DFT results

C4H12Cl2PdS2 (P21/c) was studied in HSE06, where its calculated least direct gap equals 3.63 eV and its calculated band gap with spin-orbit coupling equals 3.54 eV.
Within HSE06, F4 Na2 Np1 O2 (#12) is found to have a calculated least direct gap of 4.11 eV.